Simulation summary

1. gaseous CrCp2, name: bis(cyclopentadienyl)chromium: G0W0@ωB97X-D3(BJ)//ωB97X-D3(BJ) (remark: not checked against measurements) IE of occupied level 1, numbered from the top with degenerate levels merged 5.4 eV, IE of occupied level 2, numbered from the top with degenerate levels merged 6.5 eV, IE of occupied level 3, numbered from the top with degenerate levels merged 7.0 eV, IE of occupied level 4, numbered from the top with degenerate levels merged 7.9 eV, IE of occupied level 5, numbered from the top with degenerate levels merged 8.8 eV, IE of occupied level 6, numbered from the top with degenerate levels merged 9.1 eV
2. gaseous Al(iPr)3, name: triisopropylaluminium: G0W0@ωB97X-D3(BJ)//ωB97X-D3(BJ) IE of occupied level 1, numbered from the top with degenerate levels merged 8.8 eV
3. gaseous CH2FCF3, name: 1,1,1,2-tetrafluoroethane: G0W0@ωB97X-D3(BJ)//ωB97X-D3(BJ) IE of occupied level 1, numbered from the top with degenerate levels merged 13.8 eV, IE of occupied level 2, numbered from the top with degenerate levels merged 14.3 eV, IE of occupied level 3, numbered from the top with degenerate levels merged 15.6 eV, IE of occupied level 4, numbered from the top with degenerate levels merged 16.1 eV, IE of occupied level 5, numbered from the top with degenerate levels merged 16.4 eV, IE of occupied level 6, numbered from the top with degenerate levels merged 17.2 eV
4. gaseous PMe2(NEt2), name: (diethylamino)dimethylphosphine: G0W0@ωB97X-D3(BJ)//ωB97X-D3(BJ) IE of occupied level 1, numbered from the top with degenerate levels merged 8.3 eV, IE of occupied level 2, numbered from the top with degenerate levels merged 8.5 eV, IE of occupied level 3, numbered from the top with degenerate levels merged 11.8 eV, IE of occupied level 4, numbered from the top with degenerate levels merged 11.8 eV, IE of occupied level 5, numbered from the top with degenerate levels merged 12.3 eV, IE of occupied level 6, numbered from the top with degenerate levels merged 13.0 eV
5. gaseous Fe(CO)4(SMe2), name: tetracarbonyl(dimethyl sulfide)iron: G0W0@ωB97X-D3(BJ)//ωB97X-D3(BJ) (remark: not checked against measurements) IE of occupied level 1, numbered from the top with degenerate levels merged 7.5 eV, IE of occupied level 2, numbered from the top with degenerate levels merged 8.7 eV, IE of occupied level 3, numbered from the top with degenerate levels merged 8.8 eV, IE of occupied level 4, numbered from the top with degenerate levels merged 10.3 eV, IE of occupied level 5, numbered from the top with degenerate levels merged 12.6 eV, IE of occupied level 6, numbered from the top with degenerate levels merged 13.8 eV